DFT results

Formula, Space group, System, Functional, Result
In5BP6, C2/m, pressure: 20 GPa, GGA-PBEsol, unit-cell edge length a 18.40 Å; b lattice parameter 3.554 Å; unit cell dimension c 6.240 Å; theoretical density 6.680 g/cm3; average nearest-neighbor distance ⟨dNN⟩ 2.340 Å; smallest first-neighbour distance of indium 2.506 Å
CaZn3In intermetallic, I4mm, "(100) biaxial strain, ε = -1%", r²SCAN, unit-cell edge length a 4.291 Å; unit cell dimension c 11.14 Å; theoretical density 5.685 g/cm3; average nearest-neighbor distance ⟨dNN⟩ 2.678 Å; smallest first-neighbour distance of zinc 2.506 Å; longest Zn–neighbour distance in the first coordination sphere 3.067 Å